[PBEsol] MgCa3PAsI2 [Pm, No. 6]: lowest zone-center optical phonon frequency (negative if imaginary) = 50.91 cm-1, mean high-frequency relative permittivity = 6.549, static refractive index n(0) averaged over directions = 2.559
[r2SCAN] AlGa4InP6 [P3m1, No. 156] (remark: doubtful): CBM effective mass = 0.35 m₀
[HSE06] Cd2BaN2 [P-3m1, No. 164] (remark: without LO-TO splitting): highest Γ-point phonon frequency = 375 cm-1
[r2SCAN] Co2NbTaSiGe [I-4, No. 82]: computed VBM–CBM gap = 1.35 eV
[PBEsol+U+D4] CaCu2SiO4 [I-42m] (remark: doubtful: it relaxed to a cell whose proportions differ from the given one's by over 8%): Debye temperature Θ_D from the average sound velocity = 376.4 K
[HSE06] RbCa2Cl5 [Immm], +1.2% shear strain between [010] and [100]: computed minimum direct band gap = 6.149 eV, total energy per atom referenced to zero strain = 0.086 meV per atom, τ_shear = 0.083 GPa
[r²SCAN+rVV10] NiIrMnMo [Pmmm, No. 47] (remark: doubtful): DOS within ~0.2 eV of E_F = 0.438 states/eV per atom, avg. Fermi velocity v_F = 4.558 10⁵ m/s, spin polarisation of the electronic states near the Fermi level = -38.92 %, largest atomic spin magnetic moment = 3.048 μ_B
[HSE06] Ga3Cs3SbAs2H3 [R3, No. 146]: formation enthalpy = -0.41 eV atom⁻¹
[LDA] Sr2Ba2O3 [Cmm2, No. 35]: maximum zone-centre vibrational frequency of the computational cell = 367.0 cm-1
[HSE06] TiMgNa2Se4 [I-4, No. 82], external pressure of 1 GPa: unit-cell edge length a = 6.531 Å, length of lattice vector c = 10.48 Å, mass density = 3.225 g cm⁻³, average nearest-neighbor distance ⟨d_NN⟩ = 2.522 Å, avg. NN distance at the Ti site (4 neighbors) = 2.376 Å
[LAK] InAl2NSb2 [Imm2] (remark: doubtful: it includes the strain energy of another functional's geometry): formation enthalpy = -0.29 eV atom⁻¹
[LDA] Ag2Au [C2/m, No. 12], -2.25% (001) biaxial strain: DOS within ~0.2 eV of E_F = 0.264 states/eV per atom
[BEEF-vdW] VMgAsO2F8 [Cm, No. 8]: average volume per atom = 15.2 Å^3/atom
[rigid-ion Morse (force field)] ZnCa3O4 [Pm, No. 6]: bulk modulus B = 89 GPa
[HSE06] YSH [P-6m2, No. 187], +0.8% (11-20) biaxial strain: computed minimum direct band gap = 3.056 eV
[MACE-MPA-0 (machine-learned potential)] LuScTi4Co6 [I4/mmm]: average volume per atom = 14.2 Å^3/atom
[MACE-MPA-0 (machine-learned potential)] Nb6C2O3N [Cm] (remark: doubtful: it relaxed to a cell whose proportions differ from the given one's by over 8%): bulk modulus B = 217 GPa
[PBEsol] Y4AsS3 [I4/mmm]: bulk modulus B = 97 GPa
[HSE06] GaZn2AuBa [Imm2, No. 44]: DOS within ~0.2 eV of E_F = 0.405 states/eV per atom
[r2SCAN] InGaB2Sb4 [Amm2]: formation enthalpy = 0.27 eV atom⁻¹
[r²SCAN+rVV10] Mo2ReSSe5 [Cm], -2.4% biaxial strain in the (001) plane, other dimensions held: DOS within ~0.2 eV of E_F = 0.404 states/eV per atom, total energy per atom referenced to zero strain = 13.04 meV per atom, mean biaxial stress (tension positive) = -4.728 GPa
[r2SCAN] SnPdAu [P4/nmm, No. 129], constrained to the AuInSn lattice (remark: doubtful: a control may not isolate what it is meant to, or may not be quite as described): DOS within ~0.2 eV of E_F = 0.618 states/eV per atom, unscreened plasma energy averaged over polarisation directions = 5.503 eV, intraband plasma frequency ω_p (E ∥ ab) = 5.582 eV, intraband plasma energy for polarisation parallel to the c axis = 5.342 eV, mean ρ_0 × λ over crystal directions = 11.24 10⁻¹⁶ Ω m², basal-plane resistivity scaling figure of merit (ρ_0λ) = 10.53 10⁻¹⁶ Ω m²
[HSE06] Cu2PtSc [P4/mmm, No. 123], external pressure of 10 GPa: DOS within ~0.2 eV of E_F = 0.475 states/eV per atom, avg. Fermi velocity v_F = 5.392 10⁵ m/s
[PBEsol] SiO2 [Cc, No. 9]: computed VBM–CBM gap = 5.62 eV [experimental value: SiO2 (phase not stated): band gap = 9.0 eV (300 K)]